Computed values

(001) RuNdBa₂O₆ surface (C2/m, No. 12), top layer half a layer of Nd, then O; DFT (r2SCAN); surface formation energy 1.38 J/m^2
Rh₀.₀₈₃Sb₁.₉₁₇Se₃ (Pnma, No. 62), statistically disordered mixed crystal; r2SCAN+rVV10; formation energy -0.28 eV atom⁻¹
Gd₄Sr₃O₉ (R3, No. 146); DFT (r2SCAN); formation energy -3.37 eV atom⁻¹
cobalt diphosphide (P2₁/c, No. 14), Si-on-P substitution (Si_{P}), Wyckoff 4e, x = 0.34, y = 0.63, z = 0.13; r2SCAN with HSE06 band edges; (0/-) thermodynamic transition level above the valence band edge 0.01 eV; (0/-) thermodynamic transition level below the conduction band edge 0.76 eV
tilasite (CaMgAsO₄F), vacant O site (Va_{O}), 8f (0.18, 0.44, 0.92), growth conditions giving the lowest defect formation energy; r2SCAN with HSE06 band edges (remark: further charges may be stable); formation energy E_f of the defect with charge +2 for a Fermi level at the top of the valence band -4.70 eV; formation energy E_f of the defect with charge +1 for a Fermi level at the top of the valence band -1.56 eV; formation energy E_f of the defect with charge 0 for a Fermi level at the top of the valence band 0.67 eV
ordered Mg₀.₇₅Hg₀.₂₅S (Pmn2₁, No. 31), vacant Mg site (Va_{Mg}), 4b position, fractional coordinates 0.25, 0.67, 0.0; r2SCAN with HSE06 band edges (remark: further charges may be stable); (3+/2+) thermodynamic transition level above the valence band edge 0.32 eV; (3+/2+) thermodynamic transition level below the conduction band edge 2.90 eV; (-/2-) thermodynamic transition level above the valence band edge 1.76 eV; (-/2-) thermodynamic transition level below the conduction band edge 1.46 eV
beta-Ga2O3 (C2/m), S on O's site next to interstitial Ga; hybrid DFT (HSE06) (remark: S_O–Ga_i(+7) may not be converged); metastable (7+/6+) thermodynamic transition level above the valence band edge 1.38 eV; metastable (7+/6+) thermodynamic transition level below the conduction band edge 2.81 eV
K3VO3S (P21/m), N on S's site; r2SCAN with HSE06 band edges; zero-phonon line for hole capture in charge state -1 2.21 eV; Franck–Condon relaxation energy on hole trapping by the -1 charge state 0.94 eV; mean energy of the phonons coupled to hole capture by a centre of charge -1 68 meV; lower bound on the electron–phonon coupling strength (Huang–Rhys S) for hole capture at defect charge -1 14.0; classical barrier height Eb for nonradiative h⁺ capture at q = -1 0.43 eV; luminescence band maximum for radiative capture of a hole by the defect with charge -1 1.27 eV
rutile GeO2 (P42/mnm), interstitial H next to interstitial H; hybrid DFT (HSE06); μ_spin(q = +2) 0 Bohr magnetons
As2S2.833O0.167 (P21/c), random alloy; hybrid DFT (HSE06); calculated SOC-corrected band gap 2.80 eV; calculated minimum vertical gap between the valence and conduction bands 3.06 eV
chalcopyrite copper aluminum sulfide (I4̄2d, No. 122), N-on-S substitution (N_{S}); r2SCAN with HSE06 band edges; (0/-) thermodynamic transition level above the valence band edge 1.01 eV; (0/-) thermodynamic transition level below the conduction band edge 2.14 eV
IrCa₃O₆ (R3̄, No. 148); DFT (r2SCAN); binding energy per atom relative to free atoms (SOC included) 5.34 eV atom⁻¹